DFT results

r2SCAN predicts that a neutral V vacancy in V2AlC in P63/mmc (removed V referred to the pure element) (remark: not checked against measurements) has an energy of formation of 3.8 eV. r2SCAN+rVV10 on rescaled r2SCAN geometries predicts that a neutral vacancy on the N sublattice in Ti2N in P4_2/mnm (N chemical potential set to that of the pure element) (remark: not checked against measurements) has an energy of formation of 4.7 eV. PBEsol on rescaled r2SCAN geometries predicts that a neutral vacancy on the Si sublattice in TiSi2 in Fddd (Si chemical potential set to that of the pure element) (remark: not checked against measurements) has an energy of formation of 2.9 eV. RPBE on rescaled r2SCAN geometries gives a neutral vacancy on the Pd sublattice in Pd2Si in P-62m (lowest-energy Pd site, referenced to elemental Pd) (remark: not checked against measurements) an energy of formation of 1.4 eV. r2SCAN gives a neutral vacancy on the Ti sublattice in TiSi in Pnma (Ti chemical potential set to that of the pure element) (remark: not checked against measurements) an energy of formation of 3.4 eV. In experiments on Ta (bcc, Im-3m), the vacancy formation energy is 3.1 eV (quenched resistivity). r2SCAN+rVV10 on rescaled r2SCAN geometries gives the neutral vacancy in Ta in Im-3m (remark: not checked against measurements) an energy of formation of 3.2 eV. r2SCAN+rVV10 on rescaled r2SCAN geometries predicts that a neutral vacancy on the N sublattice in WN in Pm-3m (N chemical potential set to that of the pure element) (remark: not checked against measurements) has an energy of formation of 3.3 eV.